Computed values

Q: What does rev-vdW-DF2 give for Nb(CH3)3Cl2 adsorbed on Si-terminated NbSi2(10-12) precovered with 9.8 H per nm² (1.53 nm² cell) (remark: the layer rearranges into a higher form than its reference, and a lower one may exist)?
A: The shortest Nb–Si bond length between adsorbate and surface is 2.49 angstrom, the shortest bond from adsorbate Nb to surface Nb is 3.29 angstrom, the shortest C–Si bond length between adsorbate and surface is 1.95 angstrom, the shortest C–Nb bond length between adsorbate and surface is 2.58 angstrom, the shortest H–Nb bond length between adsorbate and surface is 2.11 angstrom and the shortest Cl–Nb bond length between adsorbate and surface is 2.53 angstrom.